First-principles data

Task: estimate the rev-vdW-DF2 result for CH2C(C)O on the (111) surface of molybdenum.
Answer: d(C_ads–Mo_surf), shortest 2.17 Å, d(O_ads–Mo_surf), shortest 2.12 Å, r_max(C–C), adsorbate-internal bonds 1.46 Å, carbon–hydrogen bond length in the adsorbate 1.09 Å and carbon–oxygen bond length in the adsorbate 1.38 Å